DFT results

DFT-HSE06 gives Ag2CuO2 (space group Immm) a calculated least direct gap of 0.29 eV.
DFT-HSE06 gives LiTl2AgTe4 (space group I-4) a calculated least direct gap of 0.79 eV, a calculated band gap with spin-orbit coupling of 0.50 eV and a calculated least direct gap with spin-orbit coupling of 0.50 eV.